Formula	Case	Functional	Normal component of the Si kinetic energy after 5.8 fs [eV]	Normal component of the Si kinetic energy after 12.03 fs [eV]	Normal component of the Si kinetic energy after 17.71 fs [eV]	Normal component of the Si kinetic energy after 25.49 fs [eV]	Normal component of the Si kinetic energy after 34.48 fs [eV]	Normal component of the Si kinetic energy after 42.85 fs [eV]
F-passivated Si(111) (one F per top-layer Si)	recoil ejection of Si from the surface, kick along the outward normal to the Si atom, which has 4 Si-Si bonds to the surface and lies 2.36 Å below the highest atom, 1.15 nm² cell at 0 K, one trajectory after a recoil of 13.01 eV	r2SCAN molecular dynamics	11.75	9.82	8.07	5.79	4.57	3.66